{"compound": "Bi2Sb2SeTe5", "space_group": "C2/m", "system": "neutral F interstitial, 30-atom cell, from the pure elements", "method": "PET-MAD-S 1.6+D3(BJ) (machine-learned potential)", "E_form [eV]": -2.26}